| Formula | Symmetry | Theory | Mean nearest-neighbour (NN) distance of cobalt for a coordination number of 11 [Å] | Mean nearest-neighbour (NN) distance of rhodium for a coordination number of 11 [Å] |
|---|---|---|---|---|
| Al8Co3Pt2Rh | Cm, #8 | DFT-r2SCAN | 2.589 | 2.639 |